Simulation summary

Within r²SCAN-L, CdAlAg10 in C2/m, no. 12 (remark: doubtful: it includes the strain energy of another functional's geometry) is found to have an enthalpy of mixing ΔH_mix from the C2/m end members Ag5Al and Ag5Cd of 1.354 meV per atom.